Simulation summary

According to MS-PBEl, hexagonal ditungsten trinitride has a DOS near EF (about ±0.4 eV) of 0.368 states/eV per atom. At the GGA-PBEsol level, a neutral Se antisite on the Mn site (Se_{Mn}) (7-fold site) in manganese(II) selenide (R3̄m, No. 166) (simulation box of 24 atoms) (remark: not the ground state; doubtful: the average over energy may be far from the value at the Fermi level itself, and can even change the other way) shows a DOS near EF (about ±0.4 eV) of 0.723 states/eV per atom. At the EV93 level, Hf₃Zr₄Sc₅Co₂Bi₄ (Amm2, No. 38) shows a DOS near EF (about ±0.4 eV) of 0.829 states/eV per atom. According to r2SCAN+rVV10+SOC, In₃Se₂ (R3̄m, No. 166) has a DOS near EF (about ±0.4 eV) of 0.253 states/eV per atom. At the GGA-PBEsol level, In substituting for Fe in Fe3Ge (Pm-3m) (1 in 24) shows a DOS near EF (about ±0.4 eV) of 1.007 states/eV per atom, a spin polarisation near the Fermi level of -51.95 %, a net spin magnetisation per cell of 45.58 μ_B and a largest local magnetic moment (spin contribution) of 2.210 μ_B. According to DFT-LDA, a neutral native La interstitial (Laᵢ) in LaZn₂Al₂ (I4/mmm, No. 139) (simulation box of 25 atoms) has a DOS near EF (about ±0.4 eV) of 0.368 states/eV per atom. According to GGA-PBEsol, Cr6Rh5Pt (Immm) (remark: doubtful) has a DOS near EF (about ±0.4 eV) of 1.071 states/eV per atom and a spin polarisation near the Fermi level of 3.12 %. At the GGA-PBEsol level, NaReF6 (Fm-3m) shows a DOS near EF (about ±0.4 eV) of 0.517 states/eV per atom, a spin polarisation near the Fermi level of 99.91 % and a largest local magnetic moment (spin contribution) of 1.078 μ_B. According to r2SCAN+SOC, D024 TiPd₃ (P6₃/mmc, No. 194) has a DOS near EF (about ±0.4 eV) of 0.450 states/eV per atom. According to optPBE-vdW, a neutral Mo antisite on the Ni site (Mo_{Ni}) (next to 12 Ni) in MoNi₇ (Fm3̄m, No. 225) (simulation box of 32 atoms) has a DOS near EF (about ±0.4 eV) of 1.285 states/eV per atom, a spin polarisation near the Fermi level of -6.39 % and a largest local magnetic moment (spin contribution) of 0.341 μ_B. According to GGA-PBEsol, IrCo2NiAl4 (R-3m) has a DOS near EF (about ±0.4 eV) of 0.462 states/eV per atom, a spin polarisation near the Fermi level of 2.53 % and a largest local magnetic moment (spin contribution) of 0.483 μ_B. At the r2SCAN meta-GGA level, Pd3Au2Al (C2/m) shows a DOS near EF (about ±0.4 eV) of 0.274 states/eV per atom. According to SG4, Zr₄AuGaN₂ (P6̄m2, No. 187) has a DOS near EF (about ±0.4 eV) of 0.490 states/eV per atom. According to rev-vdW-DF2, Ca₂Pd₂Cu₄P₅ (I4/mmm, No. 139) has a DOS near EF (about ±0.4 eV) of 0.299 states/eV per atom. At the r2SCAN meta-GGA level, a neutral vacant Si site (Va_{Si}) (site 3 of 3) in Sr₂Pt₃GaSi₄ (P4̄m2, No. 115) (simulation box of 30 atoms) shows a DOS near EF (about ±0.4 eV) of 0.397 states/eV per atom. According to r2SCAN meta-GGA, TaRhCo₂ (P4/mmm, No. 123) has a DOS near EF (about ±0.4 eV) of 0.773 states/eV per atom. According to GGA-PBEsol, a neutral H interstitial in SrMgAg5 (I-4m2) (28-atom cell) has a DOS near EF (about ±0.4 eV) of 0.354 states/eV per atom. According to HSE06 hybrid DFT, LuMnRuSi2 (I-4m2) has a DOS near EF (about ±0.4 eV) of 0.283 states/eV per atom, a spin polarisation near the Fermi level of 4.33 % and a largest local magnetic moment (spin contribution) of 3.598 μ_B. At the DFT-LDA level, Ba₂CuZn (P6₃/mmc, No. 194) shows a DOS near EF (about ±0.4 eV) of 0.655 states/eV per atom. At the HSEsol level, Ni substituting for Al in Au5Ag5Al2 (C2/m) (1 in 6) shows a DOS near EF (about ±0.4 eV) of 0.244 states/eV per atom. At the OFR2 level, a Cl substitutional on S (Cl_{S}) (site 3 of 4) in NbWS₂Se₂ (Cm, No. 8) (1 of 8 replaced) (remark: doubtful: the average over energy may be far from the value at the Fermi level itself, and can even change the other way) shows a DOS near EF (about ±0.4 eV) of 0.381 states/eV per atom. According to mBEEF, a Ta substitutional on Nb (Ta_{Nb}) in Nb₂WMoSe₈ (P6̄m2, No. 187) (1 of 6 replaced) has a DOS near EF (about ±0.4 eV) of 0.393 states/eV per atom. At the rev-vdW-DF2 level, a Sn substitutional on Ga (Sn_{Ga}) in a sheet of Ni₃GaTe₂ (25% Sn doping) shows a DOS near EF (about ±0.4 eV) of 0.637 states/eV per atom. According to GGA-PBEsol, a neutral La antisite on the Pt site (La_{Pt}) (site 1 of 3) in La₂Pt₄SnSi₃ (P4̄m2, No. 115) (simulation box of 30 atoms) has a DOS near EF (about ±0.4 eV) of 0.470 states/eV per atom.